formula; symmetry; system; functional; result
La2Ni2Au; Cmmm; -; r2SCAN; density of states within about 0.2 eV of the Fermi energy 0.760 states/eV per atom
Al2GaInP4; P222, orthorhombic; -; PBEsol; density of states within about 0.2 eV of the Fermi energy 0.307 states/eV per atom
Nb4TaAs5; R-3m, rhombohedral; at 6 GPa; rev-vdW-DF2; density of states within about 0.2 eV of the Fermi energy 0.858 states/eV per atom
Y4IrS3; Cmmm; -; SevenNet-0 (machine-learned potential); atomic volume 22.2 Å³/atom